zirconium trialuminide [Pm3̄m], chlorine displaced off-center from the aluminum lattice site / r²SCAN (remark: not checked against measurements) / formation energy relative to that of Cl's most stable site (extreme Al-rich limit, where a native defect costs no energy): 1.21 eV / formation energy relative to that of Cl's most stable site (extreme Zr-rich limit, where a native defect costs no energy): 0.00 eV / formation energy relative to that of Cl's most stable site (chemical potentials midway between their two extremes): 0.29 eV
pentamolybdenum trisilicide [I4/mcm], chlorine displaced off-center from the molybdenum lattice site, 4b sublattice of Mo / GGA-PBEsol (remark: not checked against measurements) / formation energy relative to that of Cl's most stable site (extreme Mo-rich limit, where a native defect costs no energy): 1.15 eV / formation energy relative to that of Cl's most stable site (extreme Si-rich limit, where a native defect costs no energy): 0.00 eV / formation energy relative to that of Cl's most stable site (chemical potentials midway between their two extremes): 0.00 eV
intermetallic Al3Ti [No. 139], Cl-on-Al substitution, D0_22-ordered, aluminum site at Wyckoff 2b / r²SCAN (remark: not checked against measurements) / formation energy relative to that of Cl's most stable site (extreme Al-rich limit, where a native defect costs no energy): 0.40 eV / formation energy relative to that of Cl's most stable site (extreme Ti-rich limit, where a native defect costs no energy): 0.00 eV / formation energy relative to that of Cl's most stable site (chemical potentials midway between their two extremes): 0.00 eV
palladium monosilicide [Pnma], chlorine displaced off-center from the palladium lattice site / r²SCAN (remark: not checked against measurements) / formation energy relative to that of Cl's most stable site (extreme Pd-rich limit, where a native defect costs no energy): 2.83 eV / formation energy relative to that of Cl's most stable site (extreme Si-rich limit, where a native defect costs no energy): 0.00 eV / formation energy relative to that of Cl's most stable site (chemical potentials midway between their two extremes): 1.32 eV
zirconium disilicide [Cmcm], Cl_Si defect, Wyckoff 4c site of Si, shortest interatomic distance 2.60 Å (to Si) / RPBE (remark: not checked against measurements) / formation energy relative to that of Cl's most stable site (extreme Zr-rich limit, where a native defect costs no energy): 0.00 eV / formation energy relative to that of Cl's most stable site (extreme Si-rich limit, where a native defect costs no energy): 0.00 eV / formation energy relative to that of Cl's most stable site (chemical potentials midway between their two extremes): 0.00 eV
platinum monosilicide [Pnma], Cl_Si defect / RPBE (remark: not checked against measurements; the crystal distorts easily, so it may depend on the cell) / formation energy relative to that of Cl's most stable site (extreme Pt-rich limit, where a native defect costs no energy): 0.00 eV / formation energy relative to that of Cl's most stable site (extreme Si-rich limit, where a native defect costs no energy): 0.23 eV / formation energy relative to that of Cl's most stable site (chemical potentials midway between their two extremes): 0.00 eV
Al₃Ni [Pnma], chlorine displaced off-center from the nickel lattice site / r²SCAN (remark: not checked against measurements) / formation energy relative to that of Cl's most stable site (extreme Al-rich limit, where a native defect costs no energy): 0.00 eV / formation energy relative to that of Cl's most stable site (extreme Ni-rich limit, where a native defect costs no energy): 1.93 eV / formation energy relative to that of Cl's most stable site (chemical potentials midway between their two extremes): 0.63 eV
hafnium monosilicide [Pnma], chlorine displaced off-center from the silicon lattice site / r²SCAN (remark: not checked against measurements) / formation energy relative to that of Cl's most stable site (extreme Hf-rich limit, where a native defect costs no energy): 0.00 eV / formation energy relative to that of Cl's most stable site (extreme Si-rich limit, where a native defect costs no energy): 1.70 eV / formation energy relative to that of Cl's most stable site (chemical potentials midway between their two extremes): 0.00 eV
NbSi2 [P6222], interstitial Cl / RPBE (remark: not checked against measurements; a host atom left its site as it relaxed) / formation energy relative to that of Cl's most stable site (extreme Nb-rich limit, where a native defect costs no energy): 4.43 eV / formation energy relative to that of Cl's most stable site (extreme Si-rich limit, where a native defect costs no energy): 3.59 eV / formation energy relative to that of Cl's most stable site (chemical potentials midway between their two extremes): 3.38 eV
NiSi [Pnma], interstitial Cl / RPBE (remark: not checked against measurements; a host atom left its site as it relaxed) / formation energy relative to that of Cl's most stable site (extreme Ni-rich limit, where a native defect costs no energy): 3.34 eV / formation energy relative to that of Cl's most stable site (extreme Si-rich limit, where a native defect costs no energy): 1.89 eV / formation energy relative to that of Cl's most stable site (chemical potentials midway between their two extremes): 2.41 eV
Cu₂Al₃ [P3̄m1], chlorine displaced off-center from the copper lattice site / r²SCAN (remark: not checked against measurements) / formation energy relative to that of Cl's most stable site (extreme Cu-rich limit, where a native defect costs no energy): 0.16 eV / formation energy relative to that of Cl's most stable site (extreme Al-rich limit, where a native defect costs no energy): 0.00 eV / formation energy relative to that of Cl's most stable site (chemical potentials midway between their two extremes): 0.00 eV
W5Si3 [I4/mcm], off-center Cl on W's site, the 16k W site / GGA-PBEsol (remark: not checked against measurements) / formation energy relative to that of Cl's most stable site (extreme W-rich limit, where a native defect costs no energy): 0.27 eV / formation energy relative to that of Cl's most stable site (extreme Si-rich limit, where a native defect costs no energy): 0.00 eV / formation energy relative to that of Cl's most stable site (chemical potentials midway between their two extremes): 0.00 eV
Al₃Li [Pm3̄m], Clᵢ defect / GGA-PBEsol (remark: not checked against measurements; a host atom left its site as it relaxed) / formation energy relative to that of Cl's most stable site (extreme Al-rich limit, where a native defect costs no energy): 1.29 eV / formation energy relative to that of Cl's most stable site (extreme Li-rich limit, where a native defect costs no energy): 1.40 eV / formation energy relative to that of Cl's most stable site (chemical potentials midway between their two extremes): 1.35 eV
RhAl [Pm-3m], interstitial Cl / GGA-PBEsol (remark: not checked against measurements; may not be converged with the cell's size) / formation energy relative to that of Cl's most stable site (extreme Rh-rich limit, where a native defect costs no energy): 4.36 eV / formation energy relative to that of Cl's most stable site (extreme Al-rich limit, where a native defect costs no energy): 4.22 eV / formation energy relative to that of Cl's most stable site (chemical potentials midway between their two extremes): 3.44 eV
diplatinum silicide [I4/mmm], Clᵢ defect / r²SCAN (remark: not checked against measurements; a host atom left its site as it relaxed; may depend on the cell's size) / formation energy relative to that of Cl's most stable site (extreme Pt-rich limit, where a native defect costs no energy): 1.94 eV / formation energy relative to that of Cl's most stable site (extreme Si-rich limit, where a native defect costs no energy): 2.46 eV / formation energy relative to that of Cl's most stable site (chemical potentials midway between their two extremes): 1.70 eV
lutetium monosilicide [Cmcm], chlorine displaced off-center from the lutetium lattice site / RPBE (remark: not checked against measurements) / formation energy relative to that of Cl's most stable site (extreme Lu-rich limit, where a native defect costs no energy): 5.24 eV / formation energy relative to that of Cl's most stable site (extreme Si-rich limit, where a native defect costs no energy): 0.00 eV / formation energy relative to that of Cl's most stable site (chemical potentials midway between their two extremes): 2.16 eV
Pt₂Al₃ [P3̄m1], chlorine displaced off-center from the aluminum lattice site, 1a sublattice of Al / GGA-PBEsol (remark: not checked against measurements) / formation energy relative to that of Cl's most stable site (extreme Pt-rich limit, where a native defect costs no energy): 0.30 eV / formation energy relative to that of Cl's most stable site (extreme Al-rich limit, where a native defect costs no energy): 3.79 eV / formation energy relative to that of Cl's most stable site (chemical potentials midway between their two extremes): 1.91 eV
Zr₄Al₃ [P6/mmm], chlorine displaced off-center from the zirconium lattice site, Zr 2d site / r²SCAN (remark: not checked against measurements) / formation energy relative to that of Cl's most stable site (extreme Zr-rich limit, where a native defect costs no energy): 2.54 eV / formation energy relative to that of Cl's most stable site (extreme Al-rich limit, where a native defect costs no energy): 0.60 eV / formation energy relative to that of Cl's most stable site (chemical potentials midway between their two extremes): 0.98 eV
nickel disilicide [Fm3̄m], Clᵢ defect / RPBE (remark: not checked against measurements; the real crystal may never be dilute in its defects; a host atom left its site as it relaxed; may depend on the cell's size) / formation energy relative to that of Cl's most stable site (extreme Ni-rich limit, where a native defect costs no energy): 2.45 eV / formation energy relative to that of Cl's most stable site (extreme Si-rich limit, where a native defect costs no energy): 1.80 eV / formation energy relative to that of Cl's most stable site (chemical potentials midway between their two extremes): 2.13 eV
AuAl [P2₁/m], chlorine displaced off-center from the gold lattice site, 2e Au sublattice, 1st-neighbour Al at 2.61 Å, β = 92° / RPBE (remark: not checked against measurements) / formation energy relative to that of Cl's most stable site (extreme Au-rich limit, where a native defect costs no energy): 0.00 eV / formation energy relative to that of Cl's most stable site (extreme Al-rich limit, where a native defect costs no energy): 0.00 eV / formation energy relative to that of Cl's most stable site (chemical potentials midway between their two extremes): 0.00 eV
IrAl [Pm-3m, no. 221], Cl replacing Ir / GGA-PBEsol (remark: not checked against measurements) / formation energy relative to that of Cl's most stable site (extreme Ir-rich limit, where a native defect costs no energy): 0.00 eV / formation energy relative to that of Cl's most stable site (extreme Al-rich limit, where a native defect costs no energy): 0.00 eV / formation energy relative to that of Cl's most stable site (chemical potentials midway between their two extremes): 0.00 eV
Hf2Si [I4/mcm], interstitial Cl / GGA-PBEsol (remark: not checked against measurements) / formation energy relative to that of Cl's most stable site (extreme Hf-rich limit, where a native defect costs no energy): 4.09 eV / formation energy relative to that of Cl's most stable site (extreme Si-rich limit, where a native defect costs no energy): 0.87 eV / formation energy relative to that of Cl's most stable site (chemical potentials midway between their two extremes): 2.06 eV
zirconium monosilicide [Cmcm], chlorine displaced off-center from the silicon lattice site / GGA-PBEsol (remark: not checked against measurements) / formation energy relative to that of Cl's most stable site (extreme Zr-rich limit, where a native defect costs no energy): 0.00 eV / formation energy relative to that of Cl's most stable site (extreme Si-rich limit, where a native defect costs no energy): 1.15 eV / formation energy relative to that of Cl's most stable site (chemical potentials midway between their two extremes): 0.00 eV
CoSi2 [Fm-3m], Cl on Co's site / GGA-PBEsol (remark: not checked against measurements) / formation energy relative to that of Cl's most stable site (extreme Co-rich limit, where a native defect costs no energy): 0.13 eV / formation energy relative to that of Cl's most stable site (extreme Si-rich limit, where a native defect costs no energy): 0.00 eV / formation energy relative to that of Cl's most stable site (chemical potentials midway between their two extremes): 0.00 eV